Compound & Space group & Method & Result \\
\hline
Cu2TcI6 & R-3 & r2SCAN+rVV10 & average technetium spin moment with its induced spin polarisation included 3 Bohr magnetons \\
Na2V(CO3)(PO4) & P2_1 & r2SCAN+U & average vanadium spin moment with its induced spin polarisation included 2 Bohr magnetons \\
KTlReF6 & P-31c & r²SCAN & average rhenium spin moment with its induced spin polarisation included 3 Bohr magnetons \\
EuNi2As2 & I4/mmm & r2SCAN+U & average europium spin moment with its induced spin polarisation included 7.02 Bohr magnetons \\
Li2CoP2O7 & C2/c & r2SCAN+U & average cobalt spin moment with its induced spin polarisation included 3 Bohr magnetons \\
Na2CuSi4O10 & P-1 & r2SCAN+U & average copper spin moment with its induced spin polarisation included 1 Bohr magnetons \\
KFeGe2O6 & C2/c & r²SCAN & average iron spin moment with its induced spin polarisation included 4.93 Bohr magnetons \\
CsYMnS3 & Cmcm & r²SCAN & average manganese spin moment with its induced spin polarisation included 4.89 Bohr magnetons \\